First-principles data

Lu [P63/mmc] by PET-MAD-S 1.6 (machine-learned potential) -> lowest optical phonon at the zone centre (negative if imaginary) 51.11 cm⁻¹
Cu2InAlO4 [R-3m] by PBEsol -> energy of formation -1.57 eV per atom